First-principles data

## SnGe7Si4 (P1), -0.8% biaxial strain in the (001) plane
HISS+SOC results
calculated energy gap: 1.0 eV

## ZnTi2Ge (I4/mmm)
mBEEF results
formation energy per atom: -0.4 eV atom⁻¹

## K3Br2ClF6 (C2/m)
PET-MAD-S 1.6 (machine-learned potential) results
formation energy per atom: -1.9 eV atom⁻¹

## SrPb2Se3 (P-3m1)
SCAN+rVV10 results
formation energy per atom: -1.1 eV atom⁻¹